## bixbyite In2O3 [Ia-3], Mo on In's site next to interstitial O, charge 0, spin 1/2, on the In site with 6 O at a mean 2.19 Å, about C1 symmetry, nucleus: In with 6 O at 2.09 to 2.20 Å, 3.89 Å from the atom with the most spin
HSE06 hybrid DFT results
remark: the isotropic part lacks core polarization
smallest-magnitude principal component of the indium-115 hyperfine interaction: 64.9 MHz
¹¹⁵In A-tensor principal component (middle in magnitude): 65.0 MHz
¹¹⁵In hyperfine A-tensor eigenvalue with the largest absolute value: 71.8 MHz